compound  symmetry  functional  remark  magnetic moment [Bohr magnetons per atom]
LiYH4  Pban  HSEsol  -  0.00
trigonal Zr11NbSn6 intermetallic  No. 162  DFT-r2SCAN  the magnetic order is undecided  0.02
monoclinic AgAu2Sc3O6 (silver gold scandium oxide)  No. 12  DFT-r2SCAN  -  0.00
La2ZnNiO6  P21/c  r2SCAN+U  -  0.00
Cu3Ga2Al2  P4/mmm  DFT-r2SCAN  -  0.00
orthorhombic Sb2SeS2  No. 62  r2SCAN+rVV10  -  0.00
triclinic BiMg2HgAl5Te9  No. 1  r2SCAN+rVV10  -  0.00
tetragonal Ir2ZrAl intermetallic  No. 123  DFT-r2SCAN  -  0.00
cubic HfAs2O7  No. 205  DFT-r2SCAN  -  0.00
CsCuSiTe2S  C2221  DFT-PBEsol  -  0.00
cubic Zr4Ni4Sn3Sb (zirconium nickel tin antimonide)  No. 215  r2SCAN+rVV10  -  0.00
orthorhombic SrCu3O4 (strontium copper oxide)  No. 65  DFT-HSE06  -  0.00
tetragonal LaCo9Si4 (lanthanum cobalt silicide)  No. 140  DFT-r2SCAN  -  0.72
triclinic RhIrTa2Te4 (rhodium iridium tantalum telluride)  No. 2  r2SCAN+rVV10  -  0.00
tetragonal RbBaTaO4 (rubidium barium tantalum oxide)  No. 129  r2SCAN+rVV10  -  0.00
rhombohedral RbSbF6  No. 148  DFT-r2SCAN  -  0.00
Dy2Pt6Ga  C2/m  DFT-r2SCAN  4f moments left out  0.00
SiSe2  P-3m1  optB86b-vdW  -  0.00
triclinic Mg2FeRu3Os2Si8  No. 2  r2SCAN+rVV10  -  0.00
trigonal Ba5Al12SnO24 (barium aluminum tin oxide)  No. 143  DFT-r2SCAN  -  0.00
rhombohedral NaRhS2 (sodium rhodium sulfide)  No. 166  DFT-r2SCAN  -  0.00
monoclinic CuHg2Cd8MoTe8Se4  No. 8  r2SCANh  -  0.12
Sc3AsS3  Pm-3m  DFT-r2SCAN  -  0.00
cubic HfV2O7 (hafnium vanadium oxide)  No. 205  DFT-HSE06  -  0.00
rhombohedral K4Bi3SbO12  No. 146  DFT-r2SCAN  -  0.00
Sn8W8O33  P1  r2SCAN+U  -  0.00
Pt15MoS16  C2/m  DFT-r2SCAN  -  0.00
Ba2TaSbO6  R3  DFT-r2SCAN  -  0.00
orthorhombic Na3VO4 (sodium vanadium oxide)  No. 74  DFT-r2SCAN  -  0.00
tetragonal Y5Rh4Ge10 (yttrium rhodium germanide)  No. 127  DFT-r2SCAN  -  0.00
cubic Fe3Sn7 intermetallic  No. 229  DFT-r2SCAN  -  0.00
triclinic Pd4Pt9Hg4Bi10 intermetallic  No. 2  r2SCAN+rVV10  -  0.00